surface reaction CHC(C)O* + O* ⟶ CC(C)O* + OH* on the Mo(321) slab by harmonic transition-state theory on RPBE//rev-vdW-DF2 -> log10 of the forward rate constant in s⁻¹ at 200 °C, per site at unit coverages -6.0, log10 of the forward rate constant in s⁻¹ at 300 °C, per site at unit coverages -2.6, log10 of the forward rate constant in s⁻¹ at 400 °C, per site at unit coverages -0.2, log10 of the reverse rate coefficient in s⁻¹ per surface site at 300 °C, for unit coverages of the reacting species 2.5